Simulation summary

oxidative addition reaction IrCl(CO)2 + NH3 → IrH(NH2)Cl(CO)2 in the gas phase
functional: PBE0-D3(BJ)//ωB97X-D3(BJ)
remark: the same calculation in ωB97M-V missed its lab check on transition metals' reaction enthalpies
heat of reaction ΔH at 298 K: -46.3 kJ/mol

the gas-phase reaction Y(OiPr)3 → Y(OH)(OiPr)2 + propene
functional: CCSD(T)//PBE0-D3(BJ)
remark: not checked against measurements
heat of reaction at 298 K (ΔH, negative if exothermic): 61.4 kJ/mol